DFT results

compound & symmetry & case & method & remark & result \\
\hline
AgCsO & I4/mmm & at a temperature of 300 K & r2SCAN+rVV10 & - & frequency at 50% cumulative lattice thermal conductivity 29 cm^-1; frequency at 90% cumulative lattice thermal conductivity 65 cm^-1 \\
AgAs2 & P2_1/c & - & r2SCAN + spin-orbit coupling & The undoped crystal's own electrons and holes change the coefficient by 10 μV/K or more up to 10¹⁸ per cm³ at 600 K and up to 10¹⁹ at 900 K, and the second set's often at heavier doping and lower temperature too. Those values, of which some even have their sign reversed, hang on the gap, and on giving electrons and holes the same relaxation time. r2SCAN usually makes a gap too narrow. HSE06 gives these bands a gap of 0.95 eV & Seebeck coefficient at zero doping and T = 300 K -326 μV/K; Seebeck coefficient at zero doping and T = 600 K -165 μV/K; Seebeck coefficient at zero doping and T = 900 K -116 μV/K \\
YbBr2 & Pbca & - & r2SCAN+rVV10 & - & high-frequency edge of the phonon DOS 169 cm^-1; maximum ωLO(Γ) 169 cm^-1; average phonon frequency 96 cm^-1; equivalent Debye temperature for the first phonon frequency moment 184 K; largest gap in the vibrational density of states (VDOS) 0 cm^-1; zero-point vibrational energy 17.8 meV per atom \\
Mg3Se2S & Immm & CB electrons & HSE06 + spin-orbit coupling & - & thermopower at 300 K for a doping level of 1e+18 cm⁻³ -437 μV/K; thermopower at 300 K for a doping level of 1e+19 cm⁻³ -244 μV/K; thermopower at 300 K for a doping level of 1e+20 cm⁻³ -87 μV/K; thermopower at 300 K for a doping level of 1e+21 cm⁻³ -21 μV/K \\
xenotime TmPO4 & - & holes in the valence band & HSE06 & - & thermopower at 300 K for a doping level of 1e+18 cm⁻³ 665 μV/K; thermopower at 300 K for a doping level of 1e+19 cm⁻³ 468 μV/K; thermopower at 300 K for a doping level of 1e+20 cm⁻³ 274 μV/K; thermopower at 300 K for a doping level of 1e+21 cm⁻³ 128 μV/K \\
AlCuP2Se6 & R3 & at a temperature of 600 K & r2SCAN+rVV10 & - & lattice thermal conductivity 0.95 W/m·K; lattice contribution to thermal conductivity in the isotopically pure limit 0.96 W/m·K; lattice contribution to the thermal conductivity with 100 nm grains 0.80 W/m·K; thermal diffusivity due to phonons 0.54 mm²/s; constant-volume heat capacity 1.75 MJ/(m³ K); heat-capacity-weighted anharmonic linewidth (% of frequency) 6.8 \\
Al2Ta3C & P4_132 & - & r2SCAN & - & plasma frequency 2.2 eV; r.m.s. band velocity at the Fermi level 0.31 ×10⁶ m/s; electron–phonon coupling-weighted log-average phonon energy ħω_log 20 meV; Allen–Dynes root-mean-square phonon frequency ω2 29 meV; λ⟨(ħω)²⟩ 250 meV²; phonon energy at 50% of the integrated e-ph coupling strength λ 18 meV \\
In2S3 & Cmc2_1 & - & r2SCAN+rVV10 & - & lattice vibrational free energy at 50 K 35 meV per atom; lattice vibrational free energy at 100 K 31 meV per atom; lattice vibrational free energy at 200 K 12 meV per atom; lattice vibrational free energy at 298 K -16 meV per atom; lattice vibrational free energy at 600 K -147 meV per atom; lattice vibrational free energy at 1000 K -379 meV per atom \\
YBO2Te & Cmc2_1 & - & r2SCAN & - & ion-clamped dielectric constant 4.62; ε0 − ε∞ 5.39; refractive index 2.15; Δn 0.534; normal-incidence reflectance below the band gap 0.133; αe 13.9 Å³ per formula unit \\
Cu4Y3Si4 & Immm & - & r2SCAN & - & ρa(300 K) 13 μΩ cm; resistivity ρb at T = 300 K 22 μΩ cm; resistivity parallel to c at 300 K 34 μΩ cm \\
Co4B6O13 & I-43m & - & r2SCAN+U and HSE06 & signs depend on the cell's orientation & piezoelectric strain coefficient d14 -1.2 pC/N \\
Ca2Ru2O7 & Ima2 & - & r2SCAN & - & dν/dP of the highest-wavenumber mode 5.7 cm-1/GPa; −d ln ω_max/d ln V 1.09; incompressibility 156 GPa \\
FeSr3N3 & P6_3/m & at a temperature of 600 K & r2SCAN & - & median mean free path of heat carriers 22 nm; median vg (heat carriers) 2.7 km s⁻¹; κ-weighted median phonon relaxation time 6.8 ps \\
NiSi3P4 & I-42m & - & r2SCAN & - & electron Fröhlich coupling constant 0.146; polaron binding energy for electrons 5.5 meV; m*_pol (electron) 0.56 m_0; hole–LO-phonon Fröhlich coupling αh 0.111; stabilisation energy of the hole polaron 4.1 meV; hole-polaron mass m_pol 0.30 m_0 \\
SrLa2RhO6 & P21/c & - & r2SCAN & has imaginary modes; may be too low, without LO-TO splitting & high-frequency edge of the phonon DOS 628 cm^-1 \\
Mo2AgLaO8 & I-4 & CB electrons & HSE06 + spin-orbit coupling & - & thermopower at 600 K for a doping level of 1e+18 cm⁻³ -695 μV/K; thermopower at 600 K for a doping level of 1e+19 cm⁻³ -496 μV/K; thermopower at 600 K for a doping level of 1e+20 cm⁻³ -299 μV/K; thermopower at 600 K for a doping level of 1e+21 cm⁻³ -112 μV/K \\
Ag2ZnF5 & Cc & - & r2SCAN & - & net magnetization 0.12 μ_B/atom \\
rock-salt MgSe & Fm-3m & holes & HSE06 + spin-orbit coupling & - & thermopower at 600 K for a doping level of 1e+18 cm⁻³ 661 μV/K; thermopower at 600 K for a doping level of 1e+19 cm⁻³ 464 μV/K; thermopower at 600 K for a doping level of 1e+20 cm⁻³ 272 μV/K; thermopower at 600 K for a doping level of 1e+21 cm⁻³ 118 μV/K \\
CsMn2V2O7Cl & Pma2 & - & r2SCAN+U & without LO-TO splitting & highest optical phonon frequency at Γ 917 cm^-1 \\
Ta2Mg2O7 & P-1 & CB electrons & HSE06 + spin-orbit coupling & - & maximum power factor divided by relaxation time at 300 K 12 ×10¹⁰ W/(m K² s); maximum power factor divided by relaxation time at 600 K 24 ×10¹⁰ W/(m K² s); maximum power factor divided by relaxation time at 900 K 27 ×10¹⁰ W/(m K² s) \\
Sr3CaS4 & Cmmm & - & r2SCAN+rVV10 & - & specific heat capacity at constant volume cV (T = 298 K) 0.435 kJ/(kg K) \\
GaBiCaB2O7 & Cmm2 & holes in the valence band & HSE06 + spin-orbit coupling & - & thermopower at 900 K for a doping level of 1e+18 cm⁻³ 796 μV/K; thermopower at 900 K for a doping level of 1e+19 cm⁻³ 598 μV/K; thermopower at 900 K for a doping level of 1e+20 cm⁻³ 400 μV/K; thermopower at 900 K for a doping level of 1e+21 cm⁻³ 206 μV/K \\
spinel Ga2MnO4 & - & at a temperature of 300 K & r2SCAN+U & - & lattice thermal conductivity 16 W/m·K; lattice contribution to thermal conductivity in the isotopically pure limit 16 W/m·K; lattice contribution to the thermal conductivity with 100 nm grains 7.8 W/m·K; thermal diffusivity due to phonons 5.5 mm²/s; constant-volume heat capacity 2.94 MJ/(m³ K); heat-capacity-weighted anharmonic linewidth (% of frequency) 1.8 \\
WPO4F & C2/c & - & r2SCAN+U & - & ΔHf -2.38 eV per atom \\
BaBi2F12 & P1 & - & r2SCAN+rVV10 and r2SCAN & signs depend on the cell's orientation & piezoelectric stress coefficient e11 -0.15 C/m2; piezoelectric stress coefficient e12 -0.07 C/m2; piezoelectric stress coefficient e13 0.13 C/m2; piezoelectric stress coefficient e14 -0.12 C/m2; piezoelectric stress coefficient e15 -0.15 C/m2; piezoelectric stress coefficient e16 -0.10 C/m2 \\
Ba3Sr2CaTe6 & C2/m & - & r2SCAN + spin-orbit coupling & - & intrinsic charge-carrier density (ni, 900 K) 2.3e+15 cm^-3 \\
Li2TaNbO4 & P-6m2 & - & r2SCAN & - & Li-projected mean phonon frequency 338 cm^-1; Ta-projected mean phonon frequency 209 cm^-1; Nb-projected mean phonon frequency 293 cm^-1; O-projected mean phonon frequency 473 cm^-1 \\
PdGeSeS2 & C2/m & at a temperature of 300 K & r2SCAN+rVV10 & - & third-order force as a percentage of the second-order force for classical thermal displacements 17; four-phonon percentage of the total scattering rate of heat-carrying phonons 10; coherence contribution to lattice thermal conductivity in percent 0.00 \\
RhBi2 & P-1 & holes & r2SCAN + spin-orbit coupling & The undoped crystal's own electrons and holes change the coefficient by 10 μV/K or more up to 10²¹ per cm³ at 300 K, up to 10²¹ at 600 K and up to 10²¹ at 900 K, and the second set's often at heavier doping and lower temperature too. Those values hang on the overlap, and on giving electrons and holes the same relaxation time. HSE06 gives these bands no gap & thermopower at 300 K for a doping level of 1e+18 cm⁻³ 4 μV/K; thermopower at 300 K for a doping level of 1e+19 cm⁻³ 5 μV/K; thermopower at 300 K for a doping level of 1e+20 cm⁻³ 8 μV/K; thermopower at 300 K for a doping level of 1e+21 cm⁻³ 21 μV/K \\
HgK6Se4 & P6_3mc & - & r2SCAN+rVV10 and r2SCAN & - & stiffness coefficient c11 39.2 GPa; stiffness coefficient c12 19.3 GPa; stiffness coefficient c13 15.6 GPa; stiffness coefficient c33 22.4 GPa; stiffness coefficient c44 9.7 GPa \\
TiMn3S6 & R3 & at a temperature of 300 K & r2SCAN & metallic, and in good metals electrons carry most of the heat; the lattice part leaves out scattering by electrons, so may be too high & phonon thermal conductivity in the a direction inside one 100 nm grain 2.1 W/m·K; b-axis κph within one 100 nm crystallite 2.1 W/m·K; lattice contribution to the thermal conductivity along c within one grain of size 100 nm 2.7 W/m·K \\
thermessaite (K2AlSO4F3) & - & - & r2SCAN & - & K-projected mean phonon frequency 122 cm^-1; Al-projected mean phonon frequency 446 cm^-1; S-projected mean phonon frequency 693 cm^-1; O-projected mean phonon frequency 522 cm^-1; F-projected mean phonon frequency 317 cm^-1 \\